Computed values

the gas-phase EI fragmentation pathway CFCl + e⁻ → CF + Cl⁺ + 2e⁻ was studied in r2SCAN-D4//ωB97X-D3(BJ), where its Eth (thermochemical, 0 K) equals 16.52 eV.

the gas-phase dissociative electron attachment e⁻ + PBr3 → PBr2 + Br⁻ was studied in r2SCAN-D4//ωB97X-D3(BJ) (remark: not checked against measurements), where its Eth (thermochemical, 0 K) equals -0.76 eV.

the electron-attachment-induced fragmentation of vapor-phase SiH3Cl into SiH3⁻ and neutral Cl was studied in ωB97M-V//ωB97X-D3(BJ) (remark: not checked against measurements), where its Eth (thermochemical, 0 K) equals 3.25 eV.

Within ωB97M-V//ωB97X-D3(BJ), the formation of the MoHF4⁺/F⁻ ion pair (cation rearranged) in electron collisions with free MoHF5 molecules (remark: not checked against measurements; spin-contaminated; lacks the spin-orbit correction) is found to have an Eth (thermochemical, 0 K) of 9.18 eV.

Within ωB97M-V//ωB97X-D3(BJ), the gas-phase ion-pair formation e⁻ + CF2=CFCH=CH2 → CH2CCFCF2⁺ + H⁻ + e⁻ (parent molecule: 1,1,2-trifluoro-1,3-butadiene) (remark: not checked against measurements) is found to have an Eth (thermochemical, 0 K) of 11.11 eV.

the gas-phase ion-pair formation e⁻ + Hf(O)H2 → Hf(O)H⁺ (rearranged) + H⁻ + e⁻ was studied in r2SCAN-D4//ωB97X-D3(BJ) (remark: not checked against measurements), where its Eth (thermochemical, 0 K) equals 9.63 eV.

Within PBE0-D3(BJ)//ωB97X-D3(BJ), the polar dissociation of an isolated WF2Cl molecule to WFCl⁺ and F⁻ by electron impact (remark: not checked against measurements) is found to have an Eth (thermochemical, 0 K) of 10.51 eV.

Within ωB97M-V//ωB97X-D3(BJ), the gas-phase EI fragmentation pathway SiClBr + e⁻ → SiBr + Cl⁺ + 2e⁻ (remark: not checked against measurements) is found to have an Eth (thermochemical, 0 K) of 17.47 eV.

Within r2SCAN-D4//ωB97X-D3(BJ), the gas-phase dissociative ionization e⁻ + ScCl3(PH3) → ScCl2(PH3)⁺ + Cl + 2 e⁻ (remark: not checked against measurements) is found to have an Eth (thermochemical, 0 K) of 11.50 eV.

the SnCl3⁺ + F + 2e⁻ channel in electron ionization of gaseous SnFCl3 was studied in ωB97M-V//ωB97X-D3(BJ) (remark: not checked against measurements), where its Eth (thermochemical, 0 K) equals 13.27 eV.

the gas-phase dissociative ionization e⁻ + GeH3(iPr) → GeH2(iPr)⁺ + H + 2 e⁻ was studied in PBE0-D3(BJ)//ωB97X-D3(BJ) (remark: not checked against measurements), where its Eth (thermochemical, 0 K) equals 10.50 eV.

the gas-phase dissociative electron attachment e⁻ + RuMeF2 → RuMeF + F⁻ was studied in ωB97M-V//ωB97X-D3(BJ) (remark: not checked against measurements), where its Eth (thermochemical, 0 K) equals 1.34 eV.

Within r2SCAN-D4//ωB97X-D3(BJ), the gas-phase dissociative ionization e⁻ + MoCp(allyl)(CO) → Mo(allyl)(CO)⁺ + Cp + 2 e⁻ (remark: not checked against measurements; a ground state's spin is unsure) is found to have an Eth (thermochemical, 0 K) of 10.96 eV.

the gas-phase dissociative electron attachment e⁻ + Li(Me-amd) → Li⁻ + Me-amd (Me-amd: N,N'-dimethylacetamidinato) was studied in B2GP-PLYP-D3(BJ)//ωB97X-D3(BJ) (remark: not checked against measurements), where its Eth (thermochemical, 0 K) equals 3.41 eV.

Within B2GP-PLYP-D3(BJ)//ωB97X-D3(BJ), the Si2H5⁺ + Cl + 2e⁻ channel in electron ionization of gaseous Si2H5Cl (parent molecule: chlorodisilane) (remark: not checked against measurements) is found to have an Eth (thermochemical, 0 K) of 12.01 eV.

the HfCl2⁺ + Br + 2e⁻ channel in electron ionization of gaseous HfCl2Br was studied in CCSD(T)//ωB97X-D3(BJ) (remark: not checked against measurements), where its Eth (thermochemical, 0 K) equals 12.02 eV.

the gas-phase DI process e⁻ + SiF(NH3) → 2e⁻ + SiF⁺ + NH3 was studied in CCSD(T)//ωB97X-D3(BJ) (remark: not checked against measurements), where its Eth (thermochemical, 0 K) equals 8.08 eV.

Within CCSD(T)//ωB97X-D3(BJ), the gas-phase dissociative ionization e⁻ + WF6 → WF5⁺ + F + 2 e⁻ (remark: not checked against measurements; some of this molecule's thresholds have a large triples correction) is found to have an Eth (thermochemical, 0 K) of 14.12 eV.

the gas-phase EI fragmentation pathway POCl2 + e⁻ → POCl + Cl⁺ + 2e⁻ was studied in B2GP-PLYP-D3(BJ)//ωB97X-D3(BJ) (remark: not checked against measurements), where its Eth (thermochemical, 0 K) equals 14.48 eV.

Within r2SCAN-D4//ωB97X-D3(BJ), the polar dissociation of an isolated TeOF2 molecule to TeOF⁺ and F⁻ by electron impact (remark: not checked against measurements) is found to have an Eth (thermochemical, 0 K) of 10.28 eV.

the gas-phase ion-pair formation e⁻ + AlF3(thf) → AlF2(thf)⁺ + F⁻ + e⁻ (thf: tetrahydrofuran) was studied in PBE0-D3(BJ)//ωB97X-D3(BJ) (remark: not checked against measurements), where its Eth (thermochemical, 0 K) equals 9.52 eV.

the gas-phase dissociative ionization e⁻ + SbF3 → SbF2 + F⁺ + 2 e⁻ was studied in CCSD(T)//ωB97X-D3(BJ) (remark: not checked against measurements), where its Eth (thermochemical, 0 K) equals 22.38 eV.

Within B2GP-PLYP-D3(BJ)//ωB97X-D3(BJ), the gas-phase dissociative electron attachment e⁻ + FeCl → Fe + Cl⁻ (remark: not checked against measurements; a ground state's spin is unsure) is found to have an Eth (thermochemical, 0 K) of -0.12 eV.

the gas-phase dissociative electron attachment e⁻ + SiH3(SH) → SiH2(SH)⁻ + H was studied in r2SCAN-D4//ωB97X-D3(BJ) (remark: not checked against measurements), where its Eth (thermochemical, 0 K) equals 2.04 eV.

Within PBE0-D3(BJ)//ωB97X-D3(BJ), the gas-phase dissociative electron attachment e⁻ + PhCN → Ph + CN⁻ (parent molecule: benzonitrile) (remark: not checked against measurements) is found to have an Eth (thermochemical, 0 K) of 2.00 eV.

the gas-phase ion-pair formation e⁻ + BH2(NHtBu) → BH2⁻ + NHtBu⁺ (rearranged) + e⁻ was studied in r2SCAN-D4//ωB97X-D3(BJ) (remark: not checked against measurements; a ground state's spin is unsure), where its Eth (thermochemical, 0 K) equals 10.09 eV.

Within PBE0-D3(BJ)//ωB97X-D3(BJ), the gas-phase ion-pair formation e⁻ + Ni(CO)2(NMe3) → Ni(CO)2⁻ + NMe3⁺ + e⁻ (remark: not checked against measurements; the double hybrid and the other functionals disagree) is found to have an Eth (thermochemical, 0 K) of 7.90 eV.

the gas-phase ion-pair formation e⁻ + BMeI2 → BMeI⁺ + I⁻ + e⁻ was studied in B2GP-PLYP-D3(BJ)//ωB97X-D3(BJ) (remark: not checked against measurements), where its Eth (thermochemical, 0 K) equals 7.03 eV.

the gas-phase dissociative electron attachment e⁻ + α-terpinene → C7H9⁻ (SMILES CC1=CC=[C]CC1) + iPr (parent molecule: 1-isopropyl-4-methyl-1,3-cyclohexadiene) was studied in PBE0-D3(BJ)//ωB97X-D3(BJ) (remark: not checked against measurements), where its Eth (thermochemical, 0 K) equals 3.31 eV.

Within PBE0-D3(BJ)//ωB97X-D3(BJ), the gas-phase dissociative electron attachment e⁻ + EtCOOH → C2H5 + HOCO⁻ (parent molecule: propionic acid) (remark: not checked against measurements) is found to have an Eth (thermochemical, 0 K) of 2.62 eV.

Within PBE0-D3(BJ)//ωB97X-D3(BJ), the gas-phase DEA reaction HfCl(OH)2 + e⁻ → Hf(OH)2 + Cl⁻ (remark: not checked against measurements) is found to have an Eth (thermochemical, 0 K) of 1.74 eV.

the gas-phase dissociative electron attachment e⁻ + SeMe(NHMe) → SeMe + NHMe⁻ was studied in ωB97M-V//ωB97X-D3(BJ) (remark: not checked against measurements), where its Eth (thermochemical, 0 K) equals 1.79 eV.